DFT results

rigid-ion Morse (force field) gives ZrCaSiGeO7 in P1, No. 1 a modulus of rigidity (Hill average) of 66.09 GPa, a Young's modulus (Voigt–Reuss–Hill average) of 173.7 GPa, an ω_max(Γ) of the simulation cell of 971.0 cm^-1, a Hill-averaged Poisson ratio of 0.314, a longitudinal acoustic velocity (polycrystalline average) of 7.845 km s⁻¹ and a vt (polycrystal) of 4.087 km s⁻¹.
PET-OMAD-S (machine-learned potential) predicts that the Hf-Zr-Al compound HfZrAl2 in Amm2, No. 38 has a modulus of rigidity (Hill average) of 64.52 GPa, a Young's modulus (Voigt–Reuss–Hill average) of 160.5 GPa, a Hill-averaged Poisson ratio of 0.244, a longitudinal acoustic velocity (polycrystalline average) of 5.171 km s⁻¹, a vt (polycrystal) of 3.010 km s⁻¹ and an elastic Debye temperature θD of 373.4 K.
PET-MAD-S 1.6+D3(BJ) (machine-learned potential) gives Au6Fr2Se3S in Cm, No. 8 (remark: doubtful: it relaxed to a cell whose proportions differ from the given one's by over 8%) a modulus of rigidity (Hill average) of 8.50 GPa, a Young's modulus (Voigt–Reuss–Hill average) of 21.81 GPa, an ω_max(Γ) of the simulation cell of 320.2 cm^-1, a Hill-averaged Poisson ratio of 0.283, a longitudinal acoustic velocity (polycrystalline average) of 1.785 km s⁻¹ and a vt (polycrystal) of 0.982 km s⁻¹.
GGA-PBEsol predicts that tin lead telluride (Sn3PbTe4) in Pm-3m, No. 221 has a modulus of rigidity (Hill average) of 30.02 GPa, a Young's modulus (Voigt–Reuss–Hill average) of 74.36 GPa, an ω_max(Γ) of the simulation cell of 95.54 cm^-1, an energy relative to the composition-weighted average of PbTe and SnTe in their Fm-3m forms of 5.313 meV/atom, a Hill-averaged Poisson ratio of 0.238 and a longitudinal acoustic velocity (polycrystalline average) of 3.521 km s⁻¹.
MACE-MPA-0+D3(BJ) (machine-learned potential) predicts that scandium molybdenum tungsten nitride (Sc4MoWN8) in F222, No. 22 has a modulus of rigidity (Hill average) of 42.83 GPa, a Young's modulus (Voigt–Reuss–Hill average) of 116.6 GPa, an ω_max(Γ) of the simulation cell of 864.0 cm^-1, an energy relative to the composition-weighted average of Sc2WN4 and Sc2MoN4 in their Fddd forms of -3.092 meV/atom, a Hill-averaged Poisson ratio of 0.362 and a longitudinal acoustic velocity (polycrystalline average) of 6.114 km s⁻¹.
MACE-MPA-0 (machine-learned potential) predicts that strontium molybdenum fluoride (SrMoF6) in I4/m, No. 87 (remark: doubtful) has a modulus of rigidity (Hill average) of 20.42 GPa, a Young's modulus (Voigt–Reuss–Hill average) of 53.81 GPa, a c11 of 120.1 GPa, a c12 of 13.58 GPa, a c44 of 9.34 GPa and a Hill-averaged Poisson ratio of 0.317.
PET-OMAD-S (machine-learned potential) predicts that cadmium mercury zinc sulfide (CdHgZnS3) in Imm2, No. 44 has a modulus of rigidity (Hill average) of 20.51 GPa, a Young's modulus (Voigt–Reuss–Hill average) of 55.62 GPa, a Hill-averaged Poisson ratio of 0.356, a longitudinal acoustic velocity (polycrystalline average) of 4.002 km s⁻¹, a vt (polycrystal) of 1.892 km s⁻¹ and an elastic Debye temperature θD of 223.1 K.
GGA-PBEsol predicts that K2GeSnBi2 in P3m1, No. 156 has a modulus of rigidity (Hill average) of 12.50 GPa, a Young's modulus (Voigt–Reuss–Hill average) of 31.67 GPa, a c11 of 43.79 GPa, a c12 of 17.06 GPa, a c13 of 13.61 GPa and a c33 of 31.13 GPa.
PET-OMAD-S+D3(BJ) (machine-learned potential) gives ZnYPS in R-3m, No. 166 a modulus of rigidity (Hill average) of 30.14 GPa, a Young's modulus (Voigt–Reuss–Hill average) of 77.18 GPa, a c11 of 132.7 GPa, a c12 of 50.95 GPa, a c13 of 35.18 GPa and a c33 of 62.70 GPa.
GFN1-xTB (tight binding) gives Ga8P3As4Sb in Pm a modulus of rigidity (Hill average) of 31.44 GPa, a Young's modulus (Voigt–Reuss–Hill average) of 80.49 GPa, a Hill-averaged Poisson ratio of 0.280, a Vickers hardness predicted by an empirical model of 4.747 GPa, a longitudinal acoustic velocity (polycrystalline average) of 4.709 km s⁻¹ and a vt (polycrystal) of 2.603 km s⁻¹.
SevenNet-l3i5 (machine-learned potential) predicts that Sr2TiGaN in P4/mmm has a modulus of rigidity (Hill average) of 16.41 GPa, a Young's modulus (Voigt–Reuss–Hill average) of 44.78 GPa, a c11 of 83.93 GPa, a c12 of 11.48 GPa, a c13 of 46.91 GPa and a c33 of 185.8 GPa.
GGA-PBEsol predicts that YScIn2N4 in P4/mmm has a modulus of rigidity (Hill average) of 113.5 GPa, a Young's modulus (Voigt–Reuss–Hill average) of 280.9 GPa, a c11 of 319.6 GPa, a c12 of 108.6 GPa, a c13 of 111.8 GPa and a c33 of 300.6 GPa.
SevenNet-0 (machine-learned potential) predicts that In5PSb4 in I-4, No. 82 has a modulus of rigidity (Hill average) of 12.31 GPa, a Young's modulus (Voigt–Reuss–Hill average) of 33.36 GPa, a c11 of 52.54 GPa, a c12 of 29.75 GPa, a c13 of 32.04 GPa and a c33 of 51.84 GPa.
r²SCAN predicts that the Mn-Zn-Ga-Sn compound Mn6ZnGaSn4 in P6/mmm, No. 191 (remark: doubtful) has a modulus of rigidity (Hill average) of 43.71 GPa, a Young's modulus (Voigt–Reuss–Hill average) of 105.3 GPa, a c11 of 129.4 GPa, a c12 of 35.76 GPa, a c13 of 20.30 GPa and a c33 of 124.8 GPa.
GGA-PBEsol gives ZnHf4GeC2 in P-6m2, No. 187 a modulus of rigidity (Hill average) of 87.21 GPa, a Young's modulus (Voigt–Reuss–Hill average) of 218.4 GPa, a c11 of 287.5 GPa, a c12 of 89.18 GPa, a c13 of 81.56 GPa and a c33 of 245.8 GPa.
SevenNet-l3i5 (machine-learned potential) gives Al4BaGe2Si in P4/mmm, No. 123 (remark: doubtful: it relaxed to a cell whose proportions differ from the given one's by over 8%) a modulus of rigidity (Hill average) of 6.75 GPa, a Young's modulus (Voigt–Reuss–Hill average) of 19.09 GPa, a c11 of 45.27 GPa, a c12 of 27.76 GPa, a c13 of 34.56 GPa and a c33 of 51.39 GPa.